With B3LYP-D4/C-PCM, we obtain for the first transition state encountered when HF and H3O⁺ jointly cleave the Al-N bond of Al(OH)F(H2O)-NHAl(OH)2(H2O) (a cluster representing AlN) in aqueous solution (3 further explicit waters, etchant at 1 mol/L, its parts already together, a path on which the metal first binds the new group; at this point: Al-F forms) a distance between the central Al and the leaving N of 1.906 angstrom, a magnitude of the imaginary vibrational frequency of 44 cm-1, a forming Al–F bond distance of 2.801 angstrom and an angle between the forming bond and the leaving-group bond of 76 deg.